DFT results

monoclinic hafnium(IV) oxide (P2₁/c, monoclinic), W_Hf-Si_Hf associate, total magnetization (μB): 2 for q = 0, 1 for q = -1, metastable minimum for q = -1 / DD-r2SCAN (remark: the host also self-traps holes; such values missed their lab check) / vertical emission energy for radiative hole capture at charge state -1: 4.52 eV / E_abs for hole photoemission to the valence band from q = 0 (vertical): 6.49 eV
hafnium zirconate (HfZrO₄) (Pc, monoclinic), Hᵢ-Ta_Hf associate, total magnetic moment 0 μB for q = -2 and 1 μB for q = -3 / HSE06 hybrid DFT (remark: the host also self-traps holes; such energies were too low in their lab check) / vertical emission energy for radiative hole capture at charge state -3: 4.36 eV
α-Al2O3 (R-3c), C on O's site, net spin 0 μB at charge +2 and 1 μB at charge +1 / DD-r2SCAN (remark: it has rearranged away from the named sites; a lower electronic state was found; one charge is never the lowest (negative U); such values missed their lab check) / vertical emission energy for radiative capture of an electron by the defect in charge state +2: 1.63 eV / vertical defect-to-conduction-band transition energy, initial charge +1: 8.79 eV / vertical emission energy for radiative hole capture at charge state +1: 1.36 eV / E_abs for hole photoemission to the valence band from q = +2 (vertical): 8.52 eV
4H-SiC (P63mc), B on Si's site next to Mg on Si's site, on the quasi-cubic site of Si and the quasi-cubic site of Si, net spin 3 μB at charge 0 and 2 μB at charge -1, in a metastable form at charge -1 / r2SCAN meta-GGA (remark: the spin is unsure; such energies were too low in their lab check) / vertical emission energy for radiative capture of an electron by the defect in charge state 0: 1.99 eV / vertical defect-to-conduction-band transition energy, initial charge -1: 2.40 eV / vertical emission energy for radiative hole capture at charge state -1: 0.21 eV / E_abs for hole photoemission to the valence band from q = 0 (vertical): 0.62 eV
β-Ga2O3 (C2/m), interstitial H next to interstitial O, net spin 1 μB at charge 0 and 0 μB at charge -1, in a metastable form at charge -1 / DD-r2SCAN (remark: one charge is never the lowest (negative U); the host also self-traps holes; such values missed their lab check) / vertical emission energy for radiative hole capture at charge state -1: 1.31 eV / E_abs for hole photoemission to the valence band from q = 0 (vertical): 5.41 eV